Simulation summary

W-doped SnO$_{2}$ (P42/mnm, 2.08% of Sn sites substituted, 5.7×10²⁰ cm⁻³), regularly spaced neutral dopants, constrained to the pristine r2SCAN cell, no SO coupling | LAK on r2SCAN geometries (remark: not checked against measurements) | calculated mean energy of the majority-spin W d level in the gap (above the valence band edge) 1.42 eV | calculated bottom of the majority-spin W d level in the gap (above the valence band edge) 1.41 eV | calculated top of the majority-spin W d level in the gap (above the valence band edge) 1.42 eV | filling of the majority-spin W d level in the gap 100 % | share on W of the majority-spin W d level in the gap 70 %